Computed values

BaSbAsO6 [P312] by GGA-PBEsol -> volume 14.6 Å³ per atom
BaRhZn2 [R-3m, rhombohedral] by r²SCAN -> volume 23.5 Å³ per atom
HfCuGa5 [P4/mmm] by GGA-PBEsol (remark: without LO-TO splitting) -> highest zone-center phonon 234 cm⁻¹
CoFePbTa [F-43m, cubic] by PBEsol+SOC -> density of states within about 0.2 eV of the Fermi level 0.326 states/eV per atom, largest spin moment on one atom 1.268 μB, largest orbital moment on one atom, in size 0.075 μB
Hf2S4Se2Sn [Cm, monoclinic] by HSE06+D3(BJ) -> electron effective mass 0.42 electron masses
Fe3GaSi2 [P6/mmm], +0.8% biaxial strain in the (0001) plane by GGA-PBEsol -> volume 13.2 Å³ per atom
LaPt [P63/mmc] by r²SCAN -> volume 26.6 Å³ per atom
CuO2Pd [C2/m, monoclinic] by PBEsol+DMFT -> largest lasting moment of a d shell in the paramagnet 0.079 μB, largest instantaneous moment of a d shell 1.141 μB, mass enhancement of the quasiparticles 1.074
Ge2O8SnZn2 [C2/m, monoclinic] by MACE-MPA-0+D3(BJ) (machine-learned potential) -> bulk modulus 136 GPa
Mo2S8SnTi [P2/m, monoclinic] by HSE06+D3(BJ) -> computed band gap 0.00 eV
VCo3Al2 [P4/mmm] by r²SCAN -> magnetic moment 0.39 μB per atom
S2Se4TeZn7 [Cm, monoclinic] by HSE -> computed smallest direct gap 1.865 eV